Calculated properties

crystal	space group	theory	result
InGeIrO6	P-31c	DFT (r2SCAN)	mean phonon frequency (In) 155 cm-1; mean phonon frequency (Ge) 255 cm-1; mean phonon frequency (Ir) 205 cm-1; mean phonon frequency (O) 477 cm-1
Cs2LiNd(BO3)2	Pbcm	DFT (r2SCAN)	mean phonon frequency (Cs) 73 cm-1; mean phonon frequency (Li) 440 cm-1; mean phonon frequency (Nd) 135 cm-1; mean phonon frequency (B) 899 cm-1; mean phonon frequency (O) 441 cm-1